With r²SCAN+SOC, we obtain for TiLaN₂ in P4/mmm (on the lattice of LaMoN2) a calculated band gap of 0.00 eV.

Calculations on Zn₃Cd₄S₆Se in R3m (at 1 GPa) with HSE06 yield a length of lattice vector a of 4.011 Å, a unit-cell parameter c of 69.77 Å, a ρ of 4.700 g/cm³, a mean distance to the closest neighbouring atom of 2.434 Å, a shortest Zn–neighbor distance in the first coordination shell of 2.330 Å and a maximum first-shell Zn–neighbour separation r_max of 2.445 Å.

Calculations on Cu₂AgRu in Pmm2 with r2SCAN yield a mean atomic volume of 13.6 Å³/atom.

Calculations on FeSnSi in I4/mmm with PBEsol yield a formation enthalpy of -0.17 eV atom⁻¹.

Calculations on wurtzite InN in P63mc (+4.5% shear strain between [1-100] and [0001]) with GFN1-xTB (tight binding) yield a frequency of the lowest Γ-point optical mode (negative values denote imaginary frequencies) of 67.71 cm^-1.

With r2SCAN, we obtain for InCu₂Eu₂ in Immm an electronic density of states near the Fermi level (within about 0.2 eV) of 0.938 states/eV per atom, a spin polarisation in the vicinity of the Fermi level of 39.97 %, a Hill shear modulus of 22.79 GPa, an E_VRH of 59.42 GPa, a maximum atom-resolved spin moment of 6.884 μB and a Poisson's ratio (Hill) of 0.303.

Calculations on Ga₂In₂PAs₃ in R3m (+1% biaxial strain in the (10-10) plane) with PBEsol yield a mean atomic volume of 25.0 Å³/atom.

With PBEsol, we obtain for stannite HgCu₂GeS₄ in I-42m a frequency of the lowest Γ-point optical mode (negative values denote imaginary frequencies) of 44.63 cm^-1.

With PET-MAD-S 1.6 (machine-learned potential), we obtain for GaTl₂AgF₆ in P-3m1 a Hill shear modulus of 7.41 GPa, an E_VRH of 19.60 GPa, a second-order elastic constant C11 of 31.55 GPa, a second-order elastic constant C12 of 10.03 GPa, a second-order elastic constant C13 of 4.03 GPa and a second-order elastic constant C33 of 75.47 GPa.

Calculations on Cs2AgAuTe2 in P-6m2 with HSE06 yield a bulk elastic modulus of 26 GPa.

Calculations on RuNbZr₂N₄ in Pmm2 with PBEsol yield a mean atomic volume of 11.3 Å³/atom.

Calculations on SnCu₆Sb in Fm-3m with LDA yield a calculated band gap of 0.00 eV.

With PBEsol, we obtain for WTi₂ in I4/mmm (+3% biaxial strain in the (001) plane, other dimensions held) a frequency of the lowest Γ-point optical mode (negative values denote imaginary frequencies) of 150.2 cm^-1.

Calculations on SnAlNi in F-43m with HSE06 (remark: without LO-TO splitting) yield a highest optical phonon frequency at Γ of 246 cm^-1.

With MACE-MPA-0 (machine-learned potential), we obtain for BiSeO in I4/mmm a mean atomic volume of 21.2 Å³/atom.

With PET-MAD-S 1.6 (machine-learned potential), we obtain for InPd₂Pt in P4/mmm a frequency of the lowest Γ-point optical mode (negative values denote imaginary frequencies) of 98.43 cm^-1.

With LDA, we obtain for GaBiO₂S in P4mm a second-order elastic constant C13 of 69.05 GPa, a second-order elastic constant C33 of 142.1 GPa, a second-order elastic constant C44 of 32.14 GPa, a Poisson's ratio (Hill) of 0.321, a polycrystalline longitudinal elastic wave velocity vl of 4.920 km s⁻¹ and a vt (polycrystal) of 2.527 km s⁻¹.

With PBEsol, we obtain for Zn₃CdSe₄ in Pm (on the lattice of MgZn3Se4) a frequency of the lowest Γ-point optical mode (negative values denote imaginary frequencies) of 35.27 cm^-1.

With PBEsol, we obtain for SnCu₂Ag in I-4m2 a ρ0λ averaged over transport directions of 10.05 10⁻¹⁶ Ω m², a ρ0λ within the basal plane of 9.736 10⁻¹⁶ Ω m², a (ρλ)_c of 10.73 10⁻¹⁶ Ω m² and a Poisson's ratio (Hill) of 0.415.

With r2SCAN, we obtain for InSc₃Cd₂O₈ in R-3m (-1.2% biaxial strain in the (0001) plane) a static εr of 13.4.

Calculations on Ba₂SbH in P4/nmm with PBEsol on HSE06 bands + SOC yield an isotropically averaged electron mobility μe at 300 K of 125.7 cm2/V·s, an electron mobility in the ab plane at 300 K of 156.3 cm2/V·s, a μe,∥c (300 K) of 64.67 cm2/V·s, an isotropically averaged hole mobility (T = 300 K) of 87.63 cm2/V·s, a 300 K ab-plane hole mobility μh of 110.0 cm2/V·s and a hole mobility parallel to c at T = 300 K of 42.85 cm2/V·s.

Calculations on KCuO in I4/mmm (-3% biaxial strain in the (001) plane) with HSE06 yield a strain perpendicular to the (001) plane of 1.791 %.

With PBEsol, we obtain for Y2LaCu in P4mm a bulk elastic modulus of 46 GPa.

With PBEsol, we obtain for Pb₄GeS₃Se₂ in I4mm a frequency of the lowest Γ-point optical mode (negative values denote imaginary frequencies) of -90.00 cm^-1.

With r²SCAN+SOC, we obtain for V3Ru in Immm an electronic density of states near the Fermi level (within about 0.2 eV) of 0.617 states/eV per atom and a ⟨vF⟩ of 4.409 10⁵ m/s.

With HSE06, we obtain for Al₃Ga₂InAs₄Sb₂ in Cm (+3% uniaxial strain along [100], other dimensions held) a calculated direct band gap of 0.654 eV.

Calculations on AuAgPt₂Zr₈ in I4/mmm (-0.8% biaxial strain in the (100) plane) with EAM (force field) yield a mean atomic volume of 21.2 Å³/atom.

With HSE06, we obtain for Sc6Co3In2Ga in Cmmm a calculated band gap of 0.00 eV.

With PBEsol, we obtain for SrCaPb2TeSeS2 in Pm a polycrystalline longitudinal elastic wave velocity vl of 3.759 km s⁻¹, a vt (polycrystal) of 2.128 km s⁻¹ and a Debye temperature from elastic constants of 231.7 K.

With HSE06, we obtain for ZnCd₄Se₂Te₃ in Imm2 a length of lattice vector a of 4.462 Å, a unit cell dimension b of 4.463 Å, a unit-cell parameter c of 31.57 Å, a ρ of 5.578 g/cm³ and a mean distance to the closest neighbouring atom of 2.706 Å.

With r2SCAN, we obtain for Sc₂GeSi₂ in P4/mbm (remark: doubtful) an electronic density of states near the Fermi level (within about 0.2 eV) of 0.392 states/eV per atom.

With r²SCAN-L, we obtain for SnAgLi₂ in Fm-3m (on the lattice of Rh2AgSn) an electronic density of states near the Fermi level (within about 0.2 eV) of 0.280 states/eV per atom and a ⟨vF⟩ of 10.60 10⁵ m/s.